Simulation summary

[DFT-r2SCAN] orthorhombic CdCu2SiS4 [Pmn2_1, orthorhombic]: mass per unit volume = 4.30 g/cm^3, cohesive energy = 3.81 eV atom⁻¹ [experiment: density = 4.2621 g/cm³ (low-temperature, orthorhombic, X-ray density)]
[r²SCAN+rVV10, with independent particles] hexagonal Mn5Ge3 [P6_3/mcm, hexagonal]: film extinction coefficient at 193 nm = 2.13, film RI at 193 nm = 2.05, thickness needed to block 193 nm light to OD 3 = 49 nm
[an optimally tuned hybrid (PBE-based)] trigonal Zn2MgP2 [P-3m1, trigonal]: tuned amount of Fock exchange in the short range = 21.6 %, spatial spread of the Wannier orbital on which the hybrid functional is tuned = 3.72 Å²
[r²SCAN, for the best-conducting or the mean polarisation] tetragonal Zn4Zr5 [I4/mmm, tetragonal] (remark: above a zero of ε1 at 0.48 eV that is too damped to count): energy of the lowest-lying plasmon mode for the most conducting or the mean polarization = 15.41 eV
[DFT-r2SCAN] VCoSb [F-43m]: volume per atom = 16.4 A^3/atom
[r²SCAN+rVV10] monoclinic TmSeO3F [P2_1/c, monoclinic]: mass per unit volume = 6.84 g/cm^3, ΔE vs. competing phases = -12 meV atom⁻¹
[DFT-r2SCAN] orthorhombic Ga2CaS4 [Cccm, orthorhombic] (remark: without LO-TO splitting): ω_max(Γ) = 413 cm^-1
[r²SCAN+rVV10] tetragonal In3AuPd4 [P4/mmm, tetragonal], (113) facet: γ_surf = 1.43 J/m²